We ran HSE06 on the (11-20) surface of Cu2SnP2 (P-3m1) (5.7 Å film) and found that its calculated electronic band gap is 0.00 eV.

We ran LDA on HfNb2Mo (P4/mmm) and found that its calculated electronic band gap is 0.00 eV.

We ran HSE06 on the (100) surface plane of CaMgGa3 (I-4m2) (6.3 Å thick) and found that its calculated electronic band gap is 0.00 eV.

When Nb2Ru3In (P4/mmm) is calculated with vdW-DF-cx, the calculated electronic band gap is 0.00 eV.

We ran vdW-DF2 on CoCu2In3 (C2/m) and found that its calculated electronic band gap is 0.00 eV.

When In2Sn2BiSb (P-4m2) is calculated with rMS-RPBEl, the calculated electronic band gap is 0.00 eV.

When bismuth indate (R3c) is calculated with HSE06, the calculated electronic band gap is 4.38 eV.

When the (001) surface plane of Sc2ZrN3 (Immm) (19.1 Å thick) is calculated with HSE06, the calculated electronic band gap is 0.00 eV.

When the (100) surface plane of Ti3InN (C2/m) (4.4 Å thick) is calculated with HSE06, the calculated electronic band gap is 0.00 eV.

When CdZn2SSe2 (Cm) is calculated with vdW-DF-C09, the calculated electronic band gap is 1.22 eV.

When the (010) surface plane of Pd3AgTe (P21/m) (7.1 Å thick) is calculated with WC, the calculated electronic band gap is 0.00 eV.

We ran r2SCAN on the (110) surface plane of Cs2PdS2 (Cmc21) (10.6 Å thick) and found that its calculated electronic band gap is 0.66 eV.